Fe3GeO4 (space group I-42m), at 1.5 GPa by HSE06 (remark: not the ground state) -> total magnetic moment per atom 1.50 μB per atom
FeCo5Ga4 (space group P4/mmm), +0.8% (100) biaxial strain by PBEsol -> total magnetic moment per atom 0.54 μB per atom
VAu5Ag2 (space group I4/mmm) by PBEsol -> total magnetic moment per atom 0.32 μB per atom
K2NaFeBr6 (space group Fm-3m) by HSE06 (remark: not the ground state) -> total magnetic moment per atom 0.50 μB per atom
NdCuIn3 (space group I4mm) by HSE06 -> total magnetic moment per atom 0.62 μB per atom
CoFe5 (space group Amm2), on the lattice of CoNi5 by r²SCAN -> total magnetic moment per atom 2.48 μB per atom
Fe2Cr3O12 (space group P21/c) by LDA+U (remark: not the ground state; doubtful: the cell isn't fully relaxed) -> total magnetic moment per atom 0.59 μB per atom
CoNiCu3 (space group Cm), +3.6% shear deformation between [001] and [010] by PBEsol -> total magnetic moment per atom 0.42 μB per atom
TaNb2Cr2N5 (space group Imm2), at 15 gigapascals by r²SCAN -> total magnetic moment per atom 0.49 μB per atom
Mn2AlB2 MAB phase, +2.4% (001) biaxial strain by LDA -> total magnetic moment per atom 0.15 μB per atom
HgVS2 (space group Pmc21), ferromagnetic by LDA -> total magnetic moment per atom 0.00 μB per atom
Mo2NiCo (space group P4/mmm), on the lattice of Mo2RhCo by BLYP -> total magnetic moment per atom 0.00 μB per atom
ScPtCo2 (space group P4/mmm), spins parallel by r²SCAN (remark: doubtful: it relaxed to a cell whose proportions differ from the given one's by over 8%) -> total magnetic moment per atom 0.71 μB per atom
CdNiO2 (space group Pmmm) by LDA+U -> total magnetic moment per atom 0.00 μB per atom
Fe5Pt3 (space group P4/mmm) by WC -> total magnetic moment per atom 1.81 μB per atom
gillespite-type SrCrSi4O10 by LDA+U -> total magnetic moment per atom 0.25 μB per atom